compound; space group; case; method; remark; ΔE_sub [eV]
ScGaMgO₄; R3m, No. 160; Li substituting for Mg (Li_{Mg}), substitution level 1/4; BLYP; doubtful: it includes the strain energy of another functional's geometry; 3.65
NaBC; P63/mmc; Si substituting for B, 1 in 18; PET-MAD-S 1.6 (machine-learned potential); -; 1.19